DFT results

* rhombohedral CaMn2SnO6 in R3, no. 146: GGA-PBEsol maximum spin magnetic moment on a single atom 3.759 μB
* monoclinic Zr2VS4Te2 in Cm, no. 8, ultrathin sheet, 1 layer: r²SCAN+D3(BJ) cleavage energy Ecl 0.28 J/m2
* NiCu4Al5 in P4/mmm, (110) surface, 8.3 Å film: GGA-PBEsol E_surf 1.15 J/m2
* Nb5Mo4Al in P4/mmm, (110) surface, 6.9 Å film: r²SCAN average nearest-neighbor distance 2.714 Å, z_max − z_min of the slab's atomic positions 5.067 Å, shortest interatomic distance 2.678 Å
* orthorhombic Co3Cu2Al8(110) surface in Cmmm, no. 65, 6.5 Å film: r²SCAN+rVV10 E_surf 1.73 J/m2
* tetragonal Ag2Cu2TiS4 in I-42m, no. 121: r²SCAN cell length a 5.528 Å, lattice constant c 11.69 Å
* AgCl in R3m, (11-20) surface, 8.4 Å film: HSE12 (remark: doubtful: it includes the strain energy of another functional's geometry) E_surf 0.20 J/m2
* GaAlS3 in Pnma, (010) surface, 3.6 Å film: GGA-PBEsol EA 4.00 eV
* orthorhombic Y6PdCu5 in Cmmm, no. 65, Pt_{Cu} (site 2 of 3), 1 in 15: HSE03 N(E) within ~0.4 eV of EF 0.575 states/eV per atom
* RuPtGa2 in P4/mmm, neutral Ru-on-Ga antisite, 32-atom cell, from the pure elements: PET-OMAD-S (machine-learned potential) formation energy 2.18 eV
* monoclinic In4S2Se3Te in Pm, no. 6, ultrathin sheet, 1 layer: rVV10 formation energy from the elements -0.40 eV per atom
* rhombohedral ordered Si0.5Ge0.5 in R3m, no. 160: HLE17 calculated max. energy gap near EF 1.049 eV, calculated gap between the highest occupied and lowest unoccupied levels 1.049 eV; vs lab value: Si0.5Ge0.5 (alloy, amorphous): optical gap = 1.43 eV (film, hydrogenated a-Si,Ge:H, about 50 at.% Ge, magnetron sputtered, Tauc plot)
* hexagonal Rh6In3B2Sn2 in P-62m, no. 189, neutral In_{Sn}, 26-atom cell: r²SCAN N(E) within ~0.4 eV of EF 0.358 states/eV per atom
* hexagonal Ca3CoIn3Sn2 in P-62m, no. 189, neutral In_{Ca}, 27-atom cell: DFT-LDA N(E) within ~0.4 eV of EF 0.432 states/eV per atom
* tetragonal Sc5Pd4Zn(110) surface in P4/mmm, no. 123, 9.2 Å film: r²SCAN+rVV10 work function Φ 3.70 eV
* Ba2ScPd4Sb3 in P-4m2, Bi substituting for Sb (5-fold site), 6.67% Bi: GGA-PBEsol N(E) within ~0.4 eV of EF 0.553 states/eV per atom
* tetragonal Ni9Si2Sb in P4/mmm, no. 123, neutral Sb_{Si}, 48-atom cell: r²SCAN (remark: doubtful: the average over energy may be far from the value at the Fermi level itself, and can even change the other way) N(E) within ~0.4 eV of EF 0.587 states/eV per atom
* tetragonal CaCrNiAs2 in I-4m2, no. 119, Cu_{Cr}, 1 in 5: BEEF-vdW (remark: doubtful: it includes the strain energy of another functional's geometry) substitutional energy 0.35 eV
* orthorhombic ScRhAs in Pnma, no. 62: GGA-PBEsol formation energy from the elements -1.15 eV per atom
* monoclinic Sr2N2F(010) surface in C2/c, no. 15, 6.3 Å film: GGA-PBEsol E_surf 0.77 J/m2
* tetragonal MnCo4Ga5(110) surface in P4/mmm, no. 123, 4.0 Å film: HSE (remark: doubtful) work function Φ 4.34 eV
* Sr2RuPt3Ge4 in P-4m2: HSE12 N(E) within ~0.4 eV of EF 0.300 states/eV per atom
* cubic TaRuCoGa in F-43m, no. 216, neutral Ga_{Ru}, 32-atom cell, from the pure elements: r²SCAN+rVV10 (remark: doubtful: it includes the strain energy of another functional's geometry) formation energy 1.89 eV
* tetragonal TiPd2(001) surface in I4/mmm, no. 139, 8.6 Å film: BEEF-vdW N(E) within ~0.2 eV of EF 0.971 states/eV per atom